SnGa<sub>4</sub>Zn<sub>3</sub>Ca<sub>2</sub> [P-4m2, No. 115], neutral zinc vacancy (VZn) (8-fold site), 30-site supercell / HSE12s / mean density of states in a window of roughly ±0.4 eV centred on E<sub>F</sub>: 0.226 states/eV per atom
Al<sub>2</sub>Zn<sub>2</sub>Y [I4/mmm, No. 139], indium at the aluminum position (InAl), 10% In-doped / GAM / mean density of states in a window of roughly ±0.4 eV centred on E<sub>F</sub>: 0.264 states/eV per atom
Ca2Pt4GaSn3 [P-4m2], neutral H interstitial, 30-atom cell / OFR2 / mean density of states in a window of roughly ±0.4 eV centred on E<sub>F</sub>: 0.440 states/eV per atom
Pt<sub>2</sub>Rh<sub>4</sub>Sc<sub>2</sub>B [I4/mmm, No. 139], neutral antisite platinum on the rhodium sublattice (PtRh), 36-site supercell / DFT-PBEsol / mean density of states in a window of roughly ±0.4 eV centred on E<sub>F</sub>: 0.608 states/eV per atom